We ran r2SCAN on Cl-doped Σ5 (210)[001] symmetric tilt grain boundary in fcc Ir (on Ir sites, solute coverage 6.05 atoms/nm²) and found that its shortest Cl-Ir contact is 2.37 Å, its QTAIM (Bader) atomic charge of the Cl solute is -0.37 e and its GB expansion along the plane normal, referenced to the clean GB is 0.46 Å.